Calculated properties

At the r²SCAN+rVV10 with HSE06 band edges level, Pnma YF3(010) on Pnma Sb2S3(100) shows a VBO (YF3 relative to Sb2S3) of -4.49 eV and a CBO (YF3 relative to Sb2S3) of 4.04 eV.
According to r²SCAN+rVV10, ML ZrS2/TaN(100) (remark: the sheet didn't stay whole) has a rigid work of separation of 2.15 J m-2, a monolayer–substrate separation of 2.49 angstrom, a work function Φ of the contact of 3.13 eV and a vacuum level change (sheet-covered minus bare surface) of 2.06 eV.
At the r²SCAN+rVV10 with HSE06 band edges level, SiO2(101) [P4_12_12] covered by hexagonal La(0001) (remark: this method failed a lab check: a barrier's change between two metals on one substrate) shows an n-type SBH of 1.90 eV and a p-type SBH of 5.66 eV.
According to r²SCAN+rVV10, rhombohedral PdCoO2(01-12) on top of orthorhombic InOF(101) (remark: this method failed a lab check: work of separation) has a separation work of 1.61 J m-2.
At the r²SCAN+rVV10 level, MgCl2 on GeBi2Te4 shows an E_b of 10.2 meV/Å², an interlayer distance d of 3.56 angstrom and an interface dipole energy of -0.118 eV.
At the r²SCAN+rVV10 with HSE06 band edges level, the interface between Pd(111) and TiO2(001) (anatase type) shows an n-type SBH of 0.665 eV. In the lab, Pd on TiO2 shows a Schottky barrier for electrons of 0.67 eV (initial value in air, before hydrogen exposure).
At the r²SCAN+rVV10 with HSE06 band edges level, P63/mmc Zr(0001) on R-3m B(10-11) (remark: this method failed a lab check: a barrier's change between two metals on one substrate) shows an n-type SBH of 1.11 eV and a p-type SBH of 0.944 eV.
At the r²SCAN+rVV10 level, cubic ZnSe(110) on top of SiO2(100) [P4_12_12] shows a shortest interatomic distance across the interface of 1.84 angstrom.
At the r²SCAN+rVV10 level, hexagonal Ta2AlC(0001) on top of hexagonal GaN(10-10) (remark: this method failed a lab check: work of separation) shows a separation work of 3.86 J m-2.
According to HSE06 with spin–orbit coupling, GaAs/In0.625Ga0.375As0.125P0.875 on GaAs(001) has a CBO (In0.625Ga0.375As0.125P0.875 relative to GaAs) of -0.0309 eV, a VBO (GaAs relative to In0.625Ga0.375As0.125P0.875) of 0.305 eV, a calculated band gap E_g of GaAs of 1.30 eV and a calculated band gap E_g of In0.625Ga0.375As0.125P0.875 of 1.58 eV.
According to r²SCAN with HSE06 band edges, the Ti–ZnSe(001) interface (remark: this method failed a lab check: a barrier's change between two contacts on one III–V crystal; this method failed a lab check: a barrier's change between two nitrides or other such compounds on Si or Ge) has an n-type SBH of 1.05 eV and a p-type SBH of 1.24 eV.
At the r²SCAN+rVV10 level, monoclinic Y2Si2O7(010) on top of orthorhombic GeS(100) shows a separation work of 1.01 J m-2, a shortest interatomic distance across the interface of 1.85 angstrom and an interface dipole potential of -2.07 eV.